According to r2SCAN meta-GGA, MgRh2Ga in P4/mmm, no. 123 has a bulk modulus B of 173 GPa. At the r2SCAN meta-GGA level, PdAg2Zn in P4/mmm, no. 123 shows a reflectivity at 450 nm of 54 %, a reflectivity at 550 nm of 64 %, a reflectivity at 633 nm of 68 % and a reflectivity at 650 nm of 68 %. According to r2SCAN+U, NiIrO4 in P2/c, no. 13 has a single-crystal elastic constant C44 of 99.4 GPa, a single-crystal elastic constant C55 of 102 GPa, a single-crystal elastic constant C66 of 113 GPa, a single-crystal elastic constant C15 of 19.4 GPa, a single-crystal elastic constant C25 of 9.6 GPa and a single-crystal elastic constant C35 of 8.2 GPa. According to r2SCAN meta-GGA, LaPt2CuAl in I-4m2, no. 119 has a N(EF) with SOC of 0.42 per eV per atom and a cohesive energy with SOC of 5.23 eV per atom. According to r2SCAN meta-GGA, Ba6Au5Bi in Immm, no. 71 has a 5d-projected local density of states at the Fermi level per eV per barium atom of 0.92, a 5d-projected local density of states at the Fermi level per eV per gold atom of 0.047, a 6s-projected local density of states at the Fermi level per eV per bismuth atom of 0.025 and a 6p-projected local density of states at the Fermi level per eV per bismuth atom of 0.32. At the r2SCAN meta-GGA level, Hf2FeRh in P4/mmm, no. 123 shows a bandgap calculated with spin–orbit coupling (SOC) of 0.00 eV. At the r2SCAN+rVV10 level, Sn2BiAs in R-3m, no. 166 shows a shortest Sn–As bond length of 2.90 angstrom and a shortest Sn–Bi bond length of 3.12 angstrom. At the r2SCAN meta-GGA level, NbPtAl in P63/mmc, no. 194 shows a reflectivity at 450 nm of 57 %, a reflectivity at 550 nm of 62 %, a reflectivity at 633 nm of 63 % and a reflectivity at 650 nm of 63 %.